DFT results

We ran r2SCAN on CaTeO4 (P2/c) and found that its hull distance is 30 meV atom⁻¹, its cohesive energy is 4.55 eV/atom, its ρ_calc is 4.88 g/cm^3 and its ΔHf (incl. SOC) is -1.921 eV/atom.